Calculated properties

crystal; symmetry; system; method; result
orthorhombic BiLa₃O₇; Cmcm; -; r²SCAN; "lattice thermal conductivity along a at 300 K by the Boltzmann equation in r2SCAN 2.43 W/(m K); lattice thermal conductivity along b at 300 K by the Boltzmann equation in r2SCAN 3.05 W/(m K); lattice thermal conductivity along c at 300 K by the Boltzmann equation in r2SCAN 4.10 W/(m K); free path beyond which half of the heat is carried at 300 K by the Boltzmann equation in r2SCAN 37.7 nm; mean lattice thermal conductivity with one isotope of each element at 300 K by the Boltzmann equation in r2SCAN 3.20 W/(m K); share of the heat-carrying phonons' scattering that is by four-phonon collisions at 300 K by the Boltzmann equation in r2SCAN 17.0 %"
tetragonal In₅CuTe₈; I-4m2; -; r2SCAN+rVV10; energy of formation -0.4 eV per atom
ZrV2O7; C2/c; -; r²SCAN; net moment 0.0 μB per atom
monoclinic ordered CsIn₀.₅Ga₀.₅Te₂; C2/c; -; HSE06; calculated band gap 2.3 eV
tetragonal Mn₅Zn₃O₈; P-4; -; r2SCAN+U; net moment 0.0 μB per atom
orthorhombic SnBa₃Te₄Br₂; Cmc2₁; -; HSE06; calculated band gap 1.8 eV
orthorhombic CrB₄; Immm; (110) surface plane, spin-unpolarized; r²SCAN; surface energy 2.4 J/m²
orthorhombic GeO; P2₁2₁2₁; -; strained cells' stresses (r2SCAN); longitudinal modulus, as AMSET was given it 55 GPa
orthorhombic AlLiSiS₄; C222₁; -; r2SCAN+rVV10; energy of formation -1.1 eV per atom
cubic TaCaN₂; Fd-3m; -; r²SCAN; calculated band gap 0.0 eV
Sb4AsTe4; P-3m1; -; vdW-DF-cx; energy of formation 0.0 eV per atom
tetragonal AlTlZnSiAs₄; I-4; wavelength: 630, thickness: 600, diameter: 10, bias: 0.5, gap: HSE06, bands: semilocal; AMSET (on r2SCAN's bands); "mobility of electrons in the photodiode 1769.8 cm²/(V s); mobility of holes in the photodiode 118.0 cm²/(V s)"
tetragonal MoAl₂N₄; I-42d; -; r²SCAN; volume 12 Å³ per atom
YBi2AlO6; R3; -; r²SCAN; energy of formation -2.3 eV per atom
orthorhombic MoTiSi₄; Cccm; -; GGA-PBEsol; bulk modulus 184 GPa
LaCuGe3; I4mm; -; r²SCAN; "shear modulus 33 GPa; Young's modulus 88 GPa"
Ta2MoCo20B6; Fm-3m; -; r²SCAN; net moment 0.8 μB per atom
orthorhombic Rb₄Hf₂O₂F₁₀; Immm; -; the Bethe-Salpeter equation for an X-ray absorption spectrum (on r2SCAN's bands); cross-section at the first peak of the O K edge by the Bethe-Salpeter equation 6.03 Mb
YTa2O6; Pmc21; -; r²SCAN; bulk modulus 165 GPa
cubic TaAu₃Te₄; P-43m; temperature: 300; r2SCAN+rVV10; lattice thermal conductivity along c at 300 K by the Boltzmann equation in r2SCAN 1.82 W/(m K)
cubic IrYH₆; F-43m; -; r²SCAN; "density 5.94 g/cm³; energy above competing phases -103 meV/atom; cohesive energy 3.74 eV/atom"
orthorhombic ZnBe₂Ti₄B₄; Cmmm; -; GGA-PBEsol; "shear modulus 160 GPa; Young's modulus 371 GPa"
orthorhombic Pd₃CuO₄; Pmna; temperature: 300; Boltzmann equation in PET-MAD, on a structure that the potential relaxed and DFT didn't; "share of the lattice thermal conductivity that is tunnelling between modes at 300 K by the Boltzmann equation in a learned potential 1.00 %; share of the heat-carrying phonons' scattering that is by four-phonon collisions at 300 K by the Boltzmann equation in a learned potential 7.0 %; free path beyond which half of the heat is carried at 300 K by the Boltzmann equation in a learned potential 104.9 nm; lattice thermal conductivity along a at 300 K by the Boltzmann equation in a learned potential 38.29 W/(m K); lattice thermal conductivity along b at 300 K by the Boltzmann equation in a learned potential 31.14 W/(m K); lattice thermal conductivity along c at 300 K by the Boltzmann equation in a learned potential 39.29 W/(m K)"
tetragonal Cu₂SiO₄; P4₂/mcm; -; r2SCAN+U; energy of formation -1.7 eV per atom